1. one boron atom introduced into the amorphous TiSi structure, avg. over cells, w/o ZPE: PBEsol on rescaled r2SCAN geometries (remark: not checked against measurements; a learned potential made the glass) ΔE$_{sol}$ per atom at the most stable site, referenced to α-B (rhombohedral) -0.79 eV
2. one boron atom introduced into the amorphous Ta$_4$N$_5$ structure, in one cell, at the most stable site, with nearby atoms N 1.45, N 1.49, N 1.50, Ta 2.61, Ta 2.71, Ta 2.97, Ta 2.99 Å away, without zero-point energy: PBEsol on rescaled r2SCAN geometries (remark: not checked against measurements; a most stable site has a host atom moved to another place, and a lower one may have been missed; a learned potential made the glass) ΔE$_{sol}$ per atom at the most stable site, referenced to α-B (rhombohedral) -0.85 eV
3. one carbon atom introduced into the amorphous Ta$_{75}$Si$_{25}$ structure, one cell, lowest-energy site, Ta neighbor distances 2.15, 2.16, 2.16, 2.18, 2.23, 2.30 Å, no zero-point correction: r²SCAN (remark: not checked against measurements; a learned potential made the glass) per-atom solution energy at the ground-state site, relative to diamond -1.85 eV
4. one sulfur atom introduced into the amorphous Ru$_{50}$Ta$_{50}$ structure, in one cell, at the most stable site, with nearby atoms Ru 2.26, Ru 2.27, Ru 2.36, Ta 2.36, Ta 2.52, Ta 2.53, Ru 2.63 Å away, without zero-point energy: PBEsol on rescaled r2SCAN geometries (remark: not checked against measurements; a learned potential made the glass) solution energy per atom at the energetically most favourable site, relative to spin-triplet S$_2$(g) -2.11 eV
5. an extra N atom in amorphous TiN, in one cell, at the most stable site, with nearby atoms Ti 1.89, Ti 1.96, Ti 1.98, Ti 1.98 Å away, without zero-point energy: RPBE on rescaled r2SCAN geometries (remark: not checked against measurements; a learned potential made the glass) energy of solution per solute atom at the most favorable site with respect to gas-phase N$_2$ -1.52 eV
6. one nitrogen atom introduced into the amorphous Ti$_{35}$Si$_{22}$N$_{43}$ structure, avg. over cells, w/o ZPE: PBEsol on rescaled r2SCAN geometries (remark: not checked against measurements; a most stable site has a host atom moved to another place, and a lower one may have been missed; a learned potential made the glass) energy of solution per solute atom at the most favorable site with respect to gas-phase N$_2$ -1.97 eV
7. one sulfur atom introduced into the amorphous MoN structure, avg. over cells, w/o ZPE: RPBE on rescaled r2SCAN geometries (remark: not checked against measurements; a most stable site has a host atom moved to another place, and a lower one may have been missed; a cell of the glass isn't fully settled; a learned potential made the glass) solution energy per atom at the energetically most favourable site, relative to spin-triplet S$_2$(g) -0.69 eV
8. an extra O atom in amorphous ZrB2, in one cell, at the most stable site, with nearby atoms Zr 2.15, Zr 2.16, Zr 2.16, Zr 2.30, Zr 2.49 Å away, without zero-point energy: PBEsol on rescaled r2SCAN geometries (remark: not checked against measurements; a most stable site has a host atom moved to another place, and a lower one may have been missed; a learned potential made the glass) solution energy per atom at the energetically most favourable site, relative to spin-triplet O$_2$(g) -3.75 eV